Calculated properties

Compound	Symmetry	Method	Result
Ba2 F1 O3 Sc1	I4mm	DFT-r2SCAN	rms displacement of Ba along c at 298 K 0.077 Å; r.m.s. amplitude of thermal vibration of Ba transverse to the c-axis at T = 298 K 0.088 Å; rms displacement of Sc along c at 298 K 0.082 Å; r.m.s. amplitude of thermal vibration of Sc transverse to the c-axis at T = 298 K 0.064 Å; rms displacement of O along c at 298 K 0.104 Å; r.m.s. amplitude of thermal vibration of O transverse to the c-axis at T = 298 K 0.097 Å
Y3AuO6	P-1	DFT-r2SCAN	rms displacement of Y along the a axis at 298 K 0.061 Å; rms displacement u_rms of Y along [010] at T = 298 K 0.071 Å; rms displacement of Y along c at 298 K 0.077 Å; rms displacement of Au along the a axis at 298 K 0.064 Å; rms displacement u_rms of Au along [010] at T = 298 K 0.055 Å; rms displacement of Au along c at 298 K 0.058 Å
Nd1 O4 Sb1	P2_1/c	DFT-r2SCAN	rms displacement of Nd along the a axis at 298 K 0.084 Å; rms displacement u_rms of Nd along [010] at T = 298 K 0.067 Å; rms displacement of Nd along c at 298 K 0.060 Å; rms displacement of Sb along the a axis at 298 K 0.058 Å; rms displacement u_rms of Sb along [010] at T = 298 K 0.058 Å; rms displacement of Sb along c at 298 K 0.052 Å
Na3La9O3(BO3)8	P-62m	DFT-r2SCAN	rms displacement of O along c at 298 K 0.107 Å; r.m.s. amplitude of thermal vibration of O transverse to the c-axis at T = 298 K 0.086 Å
Ba1 F8 La2	C2/m	DFT-r2SCAN	rms displacement of Ba along the a axis at 298 K 0.119 Å; rms displacement u_rms of Ba along [010] at T = 298 K 0.089 Å; rms displacement of Ba along c at 298 K 0.092 Å; rms displacement of La along the a axis at 298 K 0.095 Å; rms displacement u_rms of La along [010] at T = 298 K 0.077 Å; rms displacement of La along c at 298 K 0.082 Å
Ba3CoSn2O9	P-3m1	r2SCAN+U	rms displacement of O along c at 298 K 0.086 Å; r.m.s. amplitude of thermal vibration of O transverse to the c-axis at T = 298 K 0.088 Å
B1 Li1 O5 U1	P2_1/c	DFT-r2SCAN	rms displacement of Li along the a axis at 298 K 0.118 Å; rms displacement u_rms of Li along [010] at T = 298 K 0.122 Å; rms displacement of Li along c at 298 K 0.125 Å; rms displacement of U along the a axis at 298 K 0.085 Å; rms displacement u_rms of U along [010] at T = 298 K 0.072 Å; rms displacement of U along c at 298 K 0.064 Å
CoMn5O12	C2/m	r2SCAN+U+rVV10	rms displacement of O along the a axis at 298 K 0.068 Å; rms displacement u_rms of O along [010] at T = 298 K 0.068 Å; rms displacement of O along c at 298 K 0.087 Å
Se1 Sr6 Te5	C2/m	r2SCAN+rVV10	rms displacement of Sr along the a axis at 298 K 0.109 Å; rms displacement u_rms of Sr along [010] at T = 298 K 0.109 Å; rms displacement of Sr along c at 298 K 0.109 Å; rms displacement of Te along the a axis at 298 K 0.104 Å; rms displacement u_rms of Te along [010] at T = 298 K 0.104 Å; rms displacement of Te along c at 298 K 0.104 Å
Ag2 Mn1 P2 S6	C2/c	r2SCAN+rVV10	rms displacement of Ag along the a axis at 298 K 0.125 Å; rms displacement u_rms of Ag along [010] at T = 298 K 0.126 Å; rms displacement of Ag along c at 298 K 0.319 Å; rms displacement of Mn along the a axis at 298 K 0.115 Å; rms displacement u_rms of Mn along [010] at T = 298 K 0.109 Å; rms displacement of Mn along c at 298 K 0.132 Å
Al1 Cr1 Ni1 O4	P4_122	r2SCAN+U	rms displacement of O along c at 298 K 0.065 Å; r.m.s. amplitude of thermal vibration of O transverse to the c-axis at T = 298 K 0.064 Å
Cd2 Mg1 S1 Se2	Cmc2_1	r2SCAN+rVV10	rms displacement of Se along the a axis at 298 K 0.118 Å; rms displacement u_rms of Se along [010] at T = 298 K 0.124 Å; rms displacement of Se along c at 298 K 0.130 Å; rms displacement of S along the a axis at 298 K 0.121 Å; rms displacement u_rms of S along [010] at T = 298 K 0.117 Å; rms displacement of S along c at 298 K 0.120 Å
CrTiTaO6	P42nm	r2SCAN+U	rms displacement of O along c at 298 K 0.064 Å; r.m.s. amplitude of thermal vibration of O transverse to the c-axis at T = 298 K 0.072 Å
Mg3 O8 V2	R-3m	DFT-r2SCAN	rms displacement of Mg along c at 298 K 0.087 Å; r.m.s. amplitude of thermal vibration of Mg transverse to the c-axis at T = 298 K 0.072 Å; rms displacement of V along c at 298 K 0.055 Å; r.m.s. amplitude of thermal vibration of V transverse to the c-axis at T = 298 K 0.064 Å; rms displacement of O along c at 298 K 0.077 Å; r.m.s. amplitude of thermal vibration of O transverse to the c-axis at T = 298 K 0.077 Å
Ga1 Rh1 Th1	P-62m	DFT-r2SCAN	rms displacement of Th along c at 298 K 0.078 Å; r.m.s. amplitude of thermal vibration of Th transverse to the c-axis at T = 298 K 0.077 Å; rms displacement of Rh along c at 298 K 0.085 Å; r.m.s. amplitude of thermal vibration of Rh transverse to the c-axis at T = 298 K 0.093 Å; rms displacement of Ga along c at 298 K 0.079 Å; r.m.s. amplitude of thermal vibration of Ga transverse to the c-axis at T = 298 K 0.089 Å
Cu1 Mo2 O8 Sb1	C2/c	DFT-r2SCAN	rms displacement of Sb along the a axis at 298 K 0.078 Å; rms displacement u_rms of Sb along [010] at T = 298 K 0.076 Å; rms displacement of Sb along c at 298 K 0.092 Å; rms displacement of O along the a axis at 298 K 0.089 Å; rms displacement u_rms of O along [010] at T = 298 K 0.097 Å; rms displacement of O along c at 298 K 0.092 Å